Computed values

alpha-chromium / optB86b-vdW / density of states within about 0.4 eV of the Fermi level: 0.803 states/eV per atom
MoSi3C4 (P1, No. 1), neutral carbon vacancy defect (VC) (site 1 of 4), periodic cell with 32 atoms / r²SCAN (remark: doubtful: the cells may differ in a second way, such as a distortion that only some of them made, so their differences needn't come from the stated change) / density of states within about 0.4 eV of the Fermi level: 0.176 states/eV per atom
Co3IrAl4 (Im-3m, No. 229) / r²SCAN / density of states within about 0.4 eV of the Fermi level: 0.394 states/eV per atom
Cu3Sn (P6_3/mmc, No. 194) / MS-PBEl / density of states within about 0.4 eV of the Fermi level: 0.255 states/eV per atom